Calculations on the (110) surface of TaTi in Pm-3m (4.6 Å film) with GGA-PBE yield a work function Φ of 4.19 eV.

With GGA-PBEsol, we obtain for the (010) facet of NbSn₂ in Fddd, orthorhombic (4.9 Å thick) a work function Φ of 4.06 eV.

Calculations on the (100) facet of alpha-WP₂ (14.8 Å thick) with GGA-PBEsol yield a work function Φ of 4.66 eV.

Calculations on the (100) facet of Cu₃Se₂ in P-42₁m, tetragonal (9.4 Å thick) with GGA-PBEsol yield a work function Φ of 5.51 eV.

With LAK, we obtain for the (001) surface of FeSi-type OsSi in P213 (7.2 Å film) a work function Φ of 4.82 eV.

With r²SCAN, we obtain for a scandium atom occupying a molybdenum lattice site (Sc_Mo) in a sheet of WMoS₃Se (x_Sc = 25%) (remark: doubtful) a work function Φ of 5.85 eV.

Experimentally, Ag (Fm-3m) has a work function of 4.64 eV. Calculations on the (0001) facet of 4H-Ag in P6₃/mmc, hexagonal (4.7 Å thick) with MS2 yield a work function Φ of 4.62 eV.

Calculations on the (11-20) facet of Ru₂RhCo₂ in R3m, rhombohedral (6.5 Å thick) with r²SCAN (remark: doubtful) yield a work function Φ of 4.50 eV.